Calculated properties

When ordered MoS1.5Se0.5 [C2/m] (-0.8% equibiaxial strain in (100)) is calculated with DFT-LDA (remark: doubtful), the electron effective mass m* is 0.53 m_0.

When O2 Si1 [Fd-3m] is calculated with GGA-PBEsol, the electron effective mass m* is 0.59 m_0. When O2 Si1 (amorphous) is measured, the electron mass is 0.5 m_e (film, tunnelling effective mass, thermally grown thin oxide, Fowler-Nordheim tunnelling).